First-principles data

Si in place of one W atom 1.5 Å below the W(100) surface
functional: rev-vdW-DF2
height of Si above the clean surface's top atoms: -1.54 Å
displacement of Si from the lattice site: 0.26 Å
distance from Si to the nearest W: 2.44 Å
Bader charge of Si: -0.17 e
largest displacement of a host atom: 0.56 Å

gas-phase DEA channel Hf(OH)3 + e⁻ → Hf(OH)2⁻ + OH
functional: B2GP-PLYP-D3(BJ)//ωB97X-D3(BJ)
remark: not checked against measurements
thermochemical threshold energy at 0 K: 5.31 eV

C-type yttrium oxide, O vacancy (V_O), net spin moment: 0 μB for charge 0, 1 μB for charge -1
functional: r²SCAN
remark: the host also self-traps holes; such values missed their lab check
emission width at 0 K (hole capture at charge -1): 0.46 eV

InGaZnO4 quenched into the amorphous state at 270 K ps⁻¹, Ga atom (bonded to 4 O; 3.08 Å from the defect) (the lower in coupling of 2 such) at an O vacancy holding two H (charge 0; as two H on metals; the missing O was bonded to 2 In and 2 Ga; nearest metals Ga at 1.8 Å, In at 2.1 Å, Ga at 2.4 Å, In at 2.5 Å and In at 3.6 Å)
functional: LAK on r2SCAN geometries
remark: such values missed their lab check; a learned potential made the glass
quadrupole coupling C_Q of ⁷¹Ga: 14.6 MHz

reaction Ru(dmpd)2* → Ru(CH3C(CH)CHC(CH2)CH3)(dmpd)* + H* on Ru(0001) precovered with 10.1 H per nm², 1.59 nm² cell, dmpd: 2,4-dimethylpentadienyl
functional: optB88-vdW//rev-vdW-DF2
remark: the same calculation in rev-vdW-DF2 missed its lab check on clean surfaces' barriers; the barrier may be too high, as the path starts above the reactants' lowest state; the search may have missed a lower arrangement of the layer; any barrier to entering the layer is left out; only an estimate, as no saddle converged
energy of the transition state relative to the gas-phase reactant: -0.06 eV

Ge (Fd-3m) with Bi on 0.463% of the Ge sites (2.0×10²⁰ cm⁻³), periodic array of neutral dopants, at the undoped r2SCAN lattice, no spin-orbit coupling, conduction band edge taken at L
functional: LAK on r2SCAN geometries
remark: the same calculation in HSE06 missed its lab check
rise of the absorption edge (undoped host with as many electrons in rigid bands): 0.170 eV
optical effective mass (undoped host with as many electrons in rigid bands): 0.152 m_e
unscreened plasma energy (undoped host with as many electrons in rigid bands): 1.36 eV

ZrO2:Mg (Pca2₁, 3.12% cation-site substitution, 1.56% of O sites vacant for charge balance), (111) film under +3% biaxial strain, one quasirandom Zr31MgO63 supercell, lowest of the unconstrained polarization-reversal paths found, 32 f.u. reversed
functional: HSE06 on r2SCAN+rVV10 geometries
remark: the polar phase is strongly distorted
calculated band gap (at the transition state): 5.28 eV

monoclinic P21/c Hf0.5Zr0.5O2 with 9.38% cation-site Pb doping and 4.69% of O sites vacant for charge compensation, fully relaxed, single Zr15Hf14Pb3O61 SQS
functional: HSE06 on r2SCAN+rVV10 geometries
remark: not checked against measurements
calculated band gap (counting any defect levels): 4.02 eV

zinc-blende SiGe (F-43m), Ga on Si's site next to a vacancy of Si, an ordered alloy, net spin 1 μB at charge -2 and 0 μB at charge -3
functional: DD-r2SCAN
remark: the same atoms are lower as another defect; the pair isn't bound at some charges; such values missed their lab check
emission width at 0 K (hole capture at charge -3): 0.10 eV

clean Ga-adatom GaN(000-1)-(2×2) surface, reaction GaCl3(g) → GaCl2* + Cl* (dissociative adsorption; GaCl2 goes to the N rest atom and Cl to the Ga adatom) at an adatom and the nearest rest atom (bare Ga and bare N), 1.05 nm² supercell
functional: r2SCAN+rVV10
Bader charge of the reacting N atom at the transition state: -1.59 e
Bader charge of the reacting Cl atom at the transition state: -0.61 e

Al(CH3)2Cl* → Al(CH3)Cl* + CH3* on Rh(111)
functional: r2SCAN+rVV10//rev-vdW-DF2
remark: this method puts whole depositions too far uphill; the slab's lower magnetic state isn't used
reaction energy (each species adsorbed separately): -0.25 eV

bare C54-phase TiSi2(001), surface Ti atom (bonded to 8 Si, and to 5 C of the adsorbate; 0.5 Å above the adsorbate-free surface's top heavy atom) beside reacted Pt(MeCp)Me3 (split into C3H9Pt (on Si and Ti) and C6H7 (on Ti)), at a coverage of 0.64/nm²
functional: r2SCAN ΔSCF on r2SCAN+rVV10 geometries
remark: its lab check passed, but had no case like this; the thin slab distorts; the surface is metastable, as it has a lower form; other products may be lower
core-level Ti 2p3/2 binding-energy shift (relative to the substrate's own line): 0.90 eV
initial-state part of the Ti 2p3/2 shift (relative to the substrate's own line): 1.27 eV
final-state (screening) part of the Ti 2p3/2 shift (relative to the substrate's own line): -0.37 eV

damiaoite (In2Pt)
functional: r2SCAN with spin–orbit coupling
remark: not checked against measurements
squared Drude plasma energy: 58.4 eV²

free-standing (101) slab of tetragonal (P42/nmc) ZrO2 with 2 cation layers, hkl in the 3.6 × 3.6 × 5.2 Å cell setting, O → 2 F substitution at a coverage of 4 per 45 Å² on each surface
functional: r2SCAN+rVV10
remark: not checked against measurements; the film left that phase as it relaxed, and what it became depends on the search; the phase may yet survive in DFT; the k-mesh can miss a band edge
ionisation energy (mean of both faces): 9.73 eV
electron affinity (mean of both faces): 4.59 eV
calculated band gap (counting any surface states): 5.13 eV

bare TiN(100) surface, ordered monolayer of the carboxylic acid C13H10O2 (R-COOH → RCOO* + ½ H2, R = biphenyl-4-yl), molecular coverage 3.2 nm⁻², 2 per periodic cell
functional: BEEF-vdW on rev-vdW-DF2 geometries
remark: this kind of calculation missed its lab check; such changes were mostly too negative
change in work function on coating: 0.23 eV

single gas-phase pair of neutral Na atoms, collision: head-on, energy: CM frame, electronic state: lowest found
functional: scalar-relativistic PBE0
remark: not checked against measurements
distance of closest approach (at 1 eV): 1.877 Å
distance of closest approach (at 3 eV): 1.578 Å
distance of closest approach (at 10 eV): 1.267 Å
distance of closest approach (at 30 eV): 1.027 Å
distance of closest approach (at 100 eV): 0.782 Å
distance of closest approach (at 300 eV): 0.516 Å